Computed values

Q: What does PBEsol give for AlZrHf2 (Pmm2)?
A: The DOS within ~0.4 eV of E_F is 0.921 states/eV per atom and the excess enthalpy over a mechanical mixture of P-6m2 HfZr and P-6m2 HfAl is -54.13 meV per atom.

Task: estimate the r2SCAN result for the B_i^0 defect in Ni8CO (P4/mmm) (simulation box of 40 atoms) (remark: doubtful).
Answer: DOS within ~0.4 eV of E_F 0.901 states/eV per atom and electron spin polarization in an energy window around E_F -51.96 %

Task: estimate the r2SCAN result for the B_C defect (site 2 of 3) in Ti2Hf2C3N (R3m) (16.7% B substitution).
Answer: DOS within ~0.4 eV of E_F 0.208 states/eV per atom

Task: estimate the PBE result for the V_Li^0 defect (10-fold site) in SnCdLi2Ge2 (R3m) (simulation box of 24 atoms).
Answer: DOS within ~0.4 eV of E_F 0.187 states/eV per atom

Q: What does PBEsol give for AuPdSrGe2 (F222)?
A: The DOS within ~0.4 eV of E_F is 0.449 states/eV per atom and the excess enthalpy over a mechanical mixture of I4/mmm SrPd2Ge2 and I4/mmm SrAu2Ge2 is 6.408 meV per atom.

Task: estimate the PBE result for the Hf_Sc defect in TaScB4 (Pmmm) (1-in-4 replacement).
Answer: DOS within ~0.4 eV of E_F 0.145 states/eV per atom

Q: What does PBEsol give for the Cd_Al defect in AlNb4TiC2 (P-6m2) (1-in-4 replacement) (remark: doubtful: the cells may differ in a second way, such as a distortion that only some of them made, so their differences needn't come from the stated change)?
A: The DOS within ~0.4 eV of E_F is 0.711 states/eV per atom.

Task: estimate the r2SCAN+rVV10 result for PtPBr (P3m1).
Answer: DOS within ~0.4 eV of E_F 0.089 states/eV per atom

Q: What does PBEsol give for the Cd_Ag defect (site 8 of 9) in Ag13Mg3 (P4mm) (1-in-26 replacement) (remark: doubtful)?
A: The DOS within ~0.4 eV of E_F is 0.236 states/eV per atom.

Q: What does PBE give for the Pt_Fe defect in Fe2YSi2 (I4/mmm) (1-in-10 replacement)?
A: The DOS within ~0.4 eV of E_F is 0.723 states/eV per atom.

Q: What does r2SCAN give for TiV3O8 (Cm)?
A: The DOS within ~0.4 eV of E_F is 0.265 states/eV per atom, the electron spin polarization in an energy window around E_F is 99.78 % and the maximum spin magnetic moment on a single atom is 0.915 μ_B.

Task: estimate the SCAN result for CsKNa2 (P4/mmm).
Answer: DOS within ~0.4 eV of E_F 0.641 states/eV per atom

Q: What does rSCAN give for Ti4Zr4N5 (P-4m2)?
A: The DOS within ~0.4 eV of E_F is 0.569 states/eV per atom.

Q: What does RPBE give for the La_Ta defect in a sheet of WTaS4 (1-in-6 replacement)?
A: The DOS within ~0.4 eV of E_F is 0.359 states/eV per atom.

Q: What does r2SCAN give for the V_Mo^0 defect in Mo6BaS8 (R-3) (simulation box of 30 atoms) (remark: doubtful: the average over energy may be far from the value at the Fermi level itself, and can even change the other way)?
A: The DOS within ~0.4 eV of E_F is 0.415 states/eV per atom.

Q: What does PBE give for HfTiSi4 (P-1)?
A: The DOS within ~0.4 eV of E_F is 0.267 states/eV per atom.

Q: What does r2SCAN give for the Cd_Al defect (next to 6 Al, 2 Ir and 6 Pt) in Al4NiPt2Ir (Pmm2) (25% Cd substitution)?
A: The DOS within ~0.4 eV of E_F is 0.324 states/eV per atom.

Q: What does PBE give for the V_Ir^0 defect (site 3 of 3) in PtIrSi2 (Cm) (simulation box of 32 atoms)?
A: The DOS within ~0.4 eV of E_F is 0.193 states/eV per atom.

Q: What does PBE give for the V_Ta^0 defect in Al5TaTi2 (P4/mmm) (simulation box of 32 atoms)?
A: The DOS within ~0.4 eV of E_F is 0.595 states/eV per atom.

Q: What does r2SCAN+rVV10 give for ReMo3S6Se2 (Cm)?
A: The DOS within ~0.4 eV of E_F is 0.246 states/eV per atom.

Task: estimate the r2SCAN result for Sc3P2 (P4/m).
Answer: DOS within ~0.4 eV of E_F 0.773 states/eV per atom

Task: estimate the WC result for Mo5Si3 (P63/mcm).
Answer: DOS within ~0.4 eV of E_F 0.836 states/eV per atom

Task: estimate the RPBE result for Ti2HfZrN4 (C2/m).
Answer: DOS within ~0.4 eV of E_F 0.386 states/eV per atom

Task: estimate the PBE result for the V_N^0 defect in tantalum mononitride (P6_3/mmc) (simulation box of 36 atoms).
Answer: DOS within ~0.4 eV of E_F 0.237 states/eV per atom

Q: What does PBE give for the Al_P^0 defect (4-fold site) in AlB4N3P2 (Cm) (simulation box of 30 atoms)?
A: The DOS within ~0.4 eV of E_F is 0.048 states/eV per atom.

Q: What does r2SCAN give for the F_N defect (site 1 of 3) in Zr6CN3 (R3) (1-in-9 replacement)?
A: The DOS within ~0.4 eV of E_F is 0.492 states/eV per atom.

Task: estimate the PBE result for the Ga_Ge defect in GST124 (R-3m) (1-in-4 replacement).
Answer: DOS within ~0.4 eV of E_F 0.463 states/eV per atom

Q: What does PBEsol give for the Ag_Au defect (site 1 of 2) in In2Sn2Au (C2) (1-in-6 replacement)?
A: The DOS within ~0.4 eV of E_F is 0.412 states/eV per atom.

Q: What does PBEsol give for ZrHf3N4 (Pm-3m)?
A: The DOS within ~0.4 eV of E_F is 0.309 states/eV per atom, the Hill-averaged shear modulus G_H is 167.2 GPa, the E_VRH is 420.2 GPa, the max. Γ phonon freq. (computed cell) is 534.0 cm-1, the excess enthalpy over a mechanical mixture of Fm-3m HfN and Fm-3m ZrN is 2.161 meV per atom and the Poisson's ratio (Voigt–Reuss–Hill average) is 0.256.

Q: What does r2SCAN give for Al2NiPt (Pmn2_1)?
A: The DOS within ~0.4 eV of E_F is 0.343 states/eV per atom.

Q: What does r2SCAN+rVV10 give for the Re_W defect in WNbS2Te2 (P-6m2) (1-in-4 replacement) (remark: doubtful: the cells may differ in a second way, such as a distortion that only some of them made, so their differences needn't come from the stated change)?
A: The DOS within ~0.4 eV of E_F is 0.548 states/eV per atom.

Task: estimate the PBE result for the V_Si^0 defect (site 2 of 4) in PdPt3Si4 (Pm) (simulation box of 32 atoms).
Answer: DOS within ~0.4 eV of E_F 0.241 states/eV per atom